DFT results

Formula; System; Functional; Remark; Mean abs(C_Q) of Zn-67 over all sites [MHz]; Average absolute ⁶⁷Zn NQCC (C_Q) across the 20 sites bonded to 4 O atoms [MHz]; Average absolute ⁶⁷Zn NQCC (C_Q) across the 4 sites bonded to 5 O atoms [MHz]
amorphous InGaZnO4 of low density (5.53 g/cm³); 24 Zn atoms, defect-free, quenched sample 1; r²SCAN with semicore states; "such values missed their lab check; a learned potential made the glass"; 22.1; 22.6; 20.0